Calculated properties

Ru(0001) with one hcp-bound O atom per four top-layer Ru atoms (2×2 periodicity), C atom (in CH3; bonded to 3 H, and to 3 Ru of the surface) of reacted AlMe3 (split into C2H6Al (on O and Ru) and CH3 (on Ru)), areal coverage of 0.99 per square nanometer by r2SCAN ΔSCF on r2SCAN+rVV10 geometries (remark: its lab check passed, but had no case like this; other products may be lower) → C 1s core-level binding energy relative to EF (calibrated against one experimental peak) 283.84 eV
reaction COH* → OH* + C* on Al-terminated θ-CuAl2(001) by harmonic transition-state theory on rev-vdW-DF2 (remark: this method missed its lab check on barriers) → log10 k_fwd (s⁻¹) at 200 °C 8.7, log10 k_fwd (s⁻¹) at 300 °C 9.4, log10 k_fwd (s⁻¹) at 400 °C 9.9, lg(k_rev/s⁻¹) at 300 °C, site-normalised, unit coverages -4.3
InGaZnO4 (amorphous, quench rate = 3 K/ps), O atom (bonded to 1 In, 1 Ga and 1 Zn; 3.63 Å from the defect) at interstitial H (charge -1; as a hydroxyl; nearest metals Ga at 2.5 Å, Zn at 2.5 Å, In at 2.6 Å, In at 2.6 Å and Zn at 3.3 Å) by r2SCAN meta-GGA (remark: such values missed their lab check; a learned potential made the glass; it may ionize in a larger cell; metals trap two of the electrons, and in HSE06 such forms are almost never as stable as charge +1) → C_Q(¹⁷O) 4.98 MHz, quadrupolar asymmetry 0.26
HfO2 (Pca21), interstitial W by r2SCAN meta-GGA (remark: the spin is unsure; a lower state may be missing) → unpaired-spin count for q = +6 0.0, unpaired-spin count for q = +5 1, unpaired-spin count for q = +4 2, unpaired-spin count for q = +3 3, unpaired-spin count for q = +2 0.0, unpaired-spin count for q = +1 1
single W atom on suspended 1H-MoS2 monolayer with three S-column vacancies surrounding a single ring by r2SCAN+rVV10 (remark: this method missed its lab check; may not be converged) → energy at the penetration transition state, referenced to the free atom -4.82 eV, energy relative to bulk W at the transition state for passing through 3.54 eV, relative energy of the pass-through transition state (zero: adatom on pristine sheet) -2.89 eV
CC(O)CHC(C)O* dissociation into CHC(C)O* and CCO* on Rh(211) by RPBE//rev-vdW-DF2 (remark: not checked against measurements) → energy of reaction with all species adsorbed separately -0.28 eV
AlH(N(CH3)3) adsorbed on Ir(111) by optB88-vdW//rev-vdW-DF2 (remark: the same calculation in rev-vdW-DF2 missed its lab check; a bond is so stretched that an adsorbate may be little more than its pieces) → formation energy ΔEf with respect to solid aluminum and gaseous CH4, NH3 and H2 -1.07 eV
organosilicate glass (SiCOH) with CH3/Si = 1 (Si22C22O33H66 model), one Ar atom, one amorphous cell, at the diffusion path's bottleneck, nearest atom 1.78 Å from its center in the gas-free matrix, minimum penetrant–matrix distance Ar–H 2.56 Å by rev-vdW-DF2 on r2SCAN+rVV10 geometries (remark: not checked against measurements; the glass is a bond-switching model) → permeation activation energy EP (maximum along the most favorable pathway through the glass, measured from the free gas) 0.58 eV, energy barrier for diffusion along the easiest path through the glass (highest point minus lowest-energy site) 0.71 eV